Pt2GeSi in Pmn2_1, +1.5% equibiaxial strain in (010), other strain components zero
functional: DFT (PBE)
nearest-neighbor distance averaged over all atoms: 2.483 Å
shortest Ge–X distance (X in the first shell): 2.525 Å
largest Ge–ligand distance in the first coordination shell: 3.040 Å

Na6PBi in R-3m, +3.6% equibiaxial strain in (0001), other strain components zero
functional: DFT (PBEsol)
nearest-neighbor distance averaged over all atoms: 3.065 Å
shortest Na–X distance (X in the first shell): 2.843 Å
largest Na–ligand distance in the first coordination shell: 3.882 Å

HfZrS4 in P2/m, +2% equibiaxial strain in (100), other strain components zero
functional: PBE+D3(BJ)
nearest-neighbor distance averaged over all atoms: 2.558 Å
shortest Hf–X distance (X in the first shell): 2.554 Å
largest Hf–ligand distance in the first coordination shell: 2.558 Å

Ru3PtPdNi in Pmm2, keeping the Fe3PtPdNi lattice
functional: DFT (PBE)
nearest-neighbor distance averaged over all atoms: 2.551 Å
mean distance d_avg of the 12 nearest atoms from the Ru site: 2.648 Å

RuCuAl in Fmmm, uniaxially strained by +2.4% along [001], zero transverse strain
functional: DFT (PBEsol)
nearest-neighbor distance averaged over all atoms: 2.377 Å
shortest Ru–X distance (X in the first shell): 2.358 Å
largest Ru–ligand distance in the first coordination shell: 2.941 Å

InSe, sheet, +3% biaxial strain in its plane
functional: DFT-LDA
nearest-neighbor distance averaged over all atoms: 2.648 Å
z_max − z_min of the atomic positions: 3.213 Å
shortest Se–X distance (X in the first shell): 2.648 Å
largest Se–ligand distance in the first coordination shell: 2.673 Å

In2Sb2S3Te3 in Cm, keeping the Bi2Sb2S3Te3 lattice
functional: DFT (PBEsol)
nearest-neighbor distance averaged over all atoms: 2.737 Å
mean distance d_avg of the 6 nearest atoms from the In site: 2.918 Å

TiSeTe, ultrathin sheet
functional: DFT (PBE)
nearest-neighbor distance averaged over all atoms: 2.658 Å
z_max − z_min of the atomic positions: 3.608 Å
lattice constant a: 3.607 Å
unit-cell parameter b: 6.263 Å
mean distance d_avg of the 6 nearest atoms from the Ti site: 2.697 Å

Mn3Zn in I4/mmm
functional: DFT (PBEsol)
nearest-neighbor distance averaged over all atoms: 2.540 Å
lattice constant a: 3.665 Å
c-axis length: 7.037 Å
mean distance d_avg of the 12 nearest atoms from the Zn site: 2.557 Å

RbNbO3 in Pm, on the lattice of KNbO3
functional: DFT (PBEsol)
remark: doubtful: the cells may differ in a second way, such as a distortion that only some of them made, so their differences needn't come from the stated change
nearest-neighbor distance averaged over all atoms: 2.099 Å
mean distance d_avg of the 12 nearest atoms from the Rb site: 2.829 Å

Sr2HfSnO6 in P4/m, uniaxially strained by +1.6% along [100], zero transverse strain
functional: DFT (PBE)
nearest-neighbor distance averaged over all atoms: 2.203 Å
shortest Sn–X distance (X in the first shell): 2.081 Å
largest Sn–ligand distance in the first coordination shell: 2.089 Å

A15 V3As, +1.5% equibiaxial strain in (110), other strain components zero
functional: DFT (PBEsol)
nearest-neighbor distance averaged over all atoms: 2.422 Å
shortest As–X distance (X in the first shell): 2.623 Å
largest As–ligand distance in the first coordination shell: 2.648 Å

In2B4N3P3 in Cm, on the lattice of Ga2B4N3P3
functional: DFT (PBEsol)
nearest-neighbor distance averaged over all atoms: 1.748 Å
average distance from the In site to its first coordination shell: 2.056 Å

PrFe2GaBi in I4mm, on the lattice of PrFe2GaSb
functional: DFT-LDA
remark: doubtful
nearest-neighbor distance averaged over all atoms: 2.486 Å
mean distance d_avg of the 4 nearest atoms from the Bi site: 2.488 Å

SnSi4C3Ge2 in P3m1
functional: DFT (PBEsol)
remark: doubtful: the k-mesh, or the interpolation on it, may be too coarse
nearest-neighbor distance averaged over all atoms: 2.118 Å

MnFeAuAl in F-43m, on the lattice of MnFeNiAl
functional: DFT (PBEsol)
nearest-neighbor distance averaged over all atoms: 2.451 Å
mean distance d_avg of the 8 nearest atoms from the Au site: 2.451 Å

PbSO4 in Pmn2_1, keeping the CdSO4 lattice
functional: DFT (PBE)
nearest-neighbor distance averaged over all atoms: 1.636 Å
mean distance d_avg of the 6 nearest atoms from the Pb site: 2.537 Å

phoenicochroite (CrPb2O5), uniaxially strained by +1.6% along [100], zero transverse strain
functional: r2SCAN meta-GGA
nearest-neighbor distance averaged over all atoms: 1.891 Å
shortest Cr–X distance (X in the first shell): 1.639 Å
largest Cr–ligand distance in the first coordination shell: 1.656 Å

AgInI2, ultrathin sheet
functional: DFT (PBE)
nearest-neighbor distance averaged over all atoms: 2.958 Å
z_max − z_min of the atomic positions: 5.398 Å
lattice constant a: 4.593 Å
unit-cell parameter b: 9.337 Å
mean distance d_avg of the 8 nearest atoms from the In site: 3.588 Å

KTlF4 in I4/mcm
functional: DFT (PBE)
remark: doubtful
nearest-neighbor distance averaged over all atoms: 2.264 Å
mean distance d_avg of the 4 nearest atoms from the Tl site: 2.177 Å

MgCdTe2 in P-4m2, uniaxially strained by +2.4% along [001], zero transverse strain
functional: DFT (PBEsol)
nearest-neighbor distance averaged over all atoms: 2.816 Å
shortest Cd–X distance (X in the first shell): 2.834 Å
largest Cd–ligand distance in the first coordination shell: 2.834 Å

YAl5N6 in P-3m1, keeping the YGa5N6 lattice
functional: r2SCAN meta-GGA
nearest-neighbor distance averaged over all atoms: 2.154 Å
mean distance d_avg of the 6 nearest atoms from the Al site: 2.141 Å

PbWSe4 in P2/m, keeping the SnWSe4 lattice
functional: rev-vdW-DF2
nearest-neighbor distance averaged over all atoms: 2.583 Å
mean distance d_avg of the 6 nearest atoms from the Pb site: 2.885 Å

InGaSe2, ultrathin sheet, biaxially strained in plane by +0.75%
functional: DFT (PBE)
nearest-neighbor distance averaged over all atoms: 2.599 Å
z_max − z_min of the atomic positions: 5.097 Å
shortest Ga–X distance (X in the first shell): 2.551 Å
largest Ga–ligand distance in the first coordination shell: 2.646 Å

SnGeS4 in P-3m1, under +3.38% shear between [11-20] and [0001]
functional: rev-vdW-DF2
nearest-neighbor distance averaged over all atoms: 2.508 Å
shortest S–X distance (X in the first shell): 2.462 Å
largest S–ligand distance in the first coordination shell: 2.566 Å

ZrTiS6, ultrathin sheet, biaxially strained in plane by +4.5%
functional: DFT (PBEsol)
nearest-neighbor distance averaged over all atoms: 2.303 Å
z_max − z_min of the atomic positions: 5.584 Å
shortest Zr–X distance (X in the first shell): 2.580 Å
largest Zr–ligand distance in the first coordination shell: 2.756 Å

RuNiAl2 in P4/mmm, uniaxially strained by +3.6% along [001], zero transverse strain
functional: DFT-LDA
nearest-neighbor distance averaged over all atoms: 2.541 Å
shortest Ni–X distance (X in the first shell): 2.538 Å
largest Ni–ligand distance in the first coordination shell: 2.948 Å

Hf2CN in C2/m, on the lattice of Nb2CN
functional: r2SCAN meta-GGA
nearest-neighbor distance averaged over all atoms: 2.214 Å
mean distance d_avg of the 6 nearest atoms from the Hf site: 2.225 Å

W3MoS7Te, ultrathin sheet, biaxially strained in plane by -2.4%
functional: r2SCAN meta-GGA
nearest-neighbor distance averaged over all atoms: 2.415 Å
z_max − z_min of the atomic positions: 3.681 Å
shortest Mo–X distance (X in the first shell): 2.385 Å
largest Mo–ligand distance in the first coordination shell: 2.403 Å

CsAuAgCl3 in Ama2, +3.6% equibiaxial strain in (001), other strain components zero
functional: DFT (PBE)
nearest-neighbor distance averaged over all atoms: 2.675 Å
shortest Au–X distance (X in the first shell): 2.328 Å
largest Au–ligand distance in the first coordination shell: 2.328 Å

rutile HfO2 in P42/mnm, +3% biaxial strain in the (001) plane, other dimensions held
functional: DFT (PBE)
nearest-neighbor distance averaged over all atoms: 2.124 Å
shortest O–X distance (X in the first shell): 2.124 Å
largest O–ligand distance in the first coordination shell: 2.177 Å

Ga3PSb2 in Imm2, -3.6% equibiaxial strain in (010), other strain components zero
functional: r2SCAN meta-GGA
nearest-neighbor distance averaged over all atoms: 2.406 Å
shortest Ga–X distance (X in the first shell): 2.320 Å
largest Ga–ligand distance in the first coordination shell: 2.605 Å